DFT results

A neutral O vacancy (site 3 of 4) in ZnTiNb2O8 (P2) (24-atom cell, from the pure elements) was studied in HSE06 (remark: doubtful: it includes the strain energy of another functional's geometry), where its defect formation energy equals 5.71 eV.